Calculated properties

Task: estimate the rev-vdW-DF2 result for In4AgZr5 (101) (space group P4/mmm, #123) (9.2 Å thick film).
Answer: electron work function 3.97 eV